(11-20) CdZn2S2Se surface (space group R3m), 7.9-Å-thick slab by MVS => electron affinity χ 3.41 eV
Cu4Zn2SnGeSe8 (space group Amm2) by vdW-DF (remark: doubtful: it includes the strain energy of another functional's geometry) => ΔEf -0.30 eV/atom
Ag4CuS2 (space group R-3m) by PET-OMat-S (machine-learned potential) => volume per atom 18.7 Å^3/atom
Zr3GeO8 (space group I-42m), silver replacing germanium (Ag_Ge), 1 out of 4 by HSE06 => length of lattice vector a 5.035 angstrom, c-axis lattice parameter 10.47 angstrom, mean dopant-site bond length (CN = 4) 1.972 angstrom, relative change in volume per atom 1.496 %
HfZrN2 (space group P-6m2), Nb substituting for Hf, 1 in 9 by r2SCAN => length of lattice vector a 3.155 angstrom, c-axis lattice parameter 5.464 angstrom, mean dopant-site bond length (CN = 6) 2.255 angstrom, relative change in volume per atom -0.508 %
Zr5TiZn6 (space group Cmmm), (010) surface, 6.9 Å film by HSE06 => work function 4.03 eV
RuBi2 (space group Pnnm) by HISS (remark: doubtful) => computed bandgap energy 0.57 eV
(100) HfV2P surface (space group Cmcm), 8.3-Å-thick slab by r2SCAN+SOC => density of states within about 0.2 eV of the Fermi energy 0.741 states/eV per atom
(100) Rh4Co surface (space group C2/m), 11.4-Å-thick slab by r2SCAN (remark: doubtful: it includes the strain energy of another functional's geometry) => E_surf 2.63 J m⁻²
CaTi2In3Ga (space group Fmm2) by PBEsol => ΔEf -0.32 eV/atom
W2CrSe4Te2 (space group P3m1), neutral selenium vacancy (V_Se) (site 3 of 4), 36 atoms per supercell by mBEEF (remark: doubtful: the moment doesn't fit the electron count, so bands are partly filled on this k-mesh) => computed E_gap (HOMO-LUMO) 0.000 eV
Ba2CN2Br2 (space group C2/m), neutral bromine interstitial (Br_i), 28-atom simulation cell, with respect to the elemental phases by vdW-DF (remark: doubtful: it includes the strain energy of another functional's geometry) => formation enthalpy 0.04 eV
MgZrIrIn (space group F-43m) by optB86b-vdW => directionally averaged hole effective mass (harmonic mean) 0.555 m_0
HfCoSi (space group Pnma), Ag substituting for Hf, 1 in 8 by r2SCAN => length of lattice vector a 6.337 angstrom, unit-cell edge length b 3.834 angstrom, c-axis lattice parameter 6.979 angstrom, mean dopant-site bond length (CN = 16) 2.958 angstrom, relative change in volume per atom -0.606 %
CsKLiAlH6 (space group F-43m) by r2SCAN => bulk modulus B0 29 GPa
NpPt (space group Cmcm), (010) surface, 15.4 Å film by r2SCAN (remark: doubtful: the cells may be in different spin or electronic states, so their differences needn't come from the stated change) => density of states within about 0.2 eV of the Fermi energy 1.258 states/eV per atom, spin polarization near EF 55.98 %, maximum site-projected spin moment 3.995 μB
BaMnZnF6 (space group P312), neutral Xe interstitial, 27-atom cell, from the pure elements by HSE06 (remark: doubtful: it includes the strain energy of another functional's geometry) => formation enthalpy 2.88 eV
La3Ni7Cu2 (space group C2/m), (100) surface, 12.3 Å film by HSE06 (remark: doubtful: it includes the strain energy of another functional's geometry) => E_surf 1.28 J m⁻²
BaFe2H6 (space group P6/mmm) by r2SCAN => computed bandgap energy 0.00 eV
(001) SrIrSi surface (space group P2_13), 9.7-Å-thick slab by PBEsol => E_surf 1.04 J m⁻²
RuSeTe (space group P213), (001) surface, 12.3 Å film by HSE06 => computed direct band gap 1.548 eV
HfTiF6 (space group Fm-3m), lanthanum replacing hafnium (La_Hf), 1 out of 4 by r2SCAN (remark: doubtful: the run may have ended in a false, metastable or unconverged electronic or spin state) => density of states within about 0.4 eV of the Fermi energy 0.251 states/eV per atom
(101) Ca3Ga2O6 surface (space group I4/mmm), 3.7-Å-thick slab by PET-OMAD-S (machine-learned potential) => E_surf 0.85 J m⁻²
Hg2SeTe (space group P-4m2), Sb substituting for Se, 1 in 8 by r2SCAN => substitutional energy 1.11 eV
(110) cubic NaO3Cl surface, 9.3-Å-thick slab by r2SCAN => electron affinity χ 1.10 eV
HfRh3Ge2 (space group P63/mmc), (10-10) surface, 7.3 Å film by r2SCAN+SOC (remark: doubtful: it includes the strain energy of another functional's geometry) => E_surf 1.93 J m⁻²
BaLa2Ru6Sb6 (space group Fmmm) by PET-OMAD-S (machine-learned potential) => ΔEf -0.43 eV/atom
(100) WRh3 surface (space group Pmmn), 6.5-Å-thick slab by SevenNet-l3i5 (machine-learned potential) => E_surf 2.26 J m⁻²
Cu2SnBr6, neutral copper on the tin site (Cu_Sn) in a sheet, 36 atoms per supercell by LDA (remark: doubtful) => total spin magnetic moment of the cell 0.000 μB, maximum site-projected spin moment 0.000 μB
Mg6Rh2Pd (space group P-3m1) by MN15-L => density of states within about 0.4 eV of the Fermi energy 0.342 states/eV per atom
La2Pt3NiGa4 (space group P-4m2), neutral nickel on the platinum site (Ni_Pt) (4-fold site), 30-atom simulation cell, with respect to the elemental phases by r2SCAN => formation enthalpy 1.16 eV
IrPd2Sn4, thin (10-11)-oriented layer, ≈11-Å-thick layer with the outermost Sn substituted by Pb, indices in the ordered crystal's lattice basis by LDA => computed bandgap energy 0.00 eV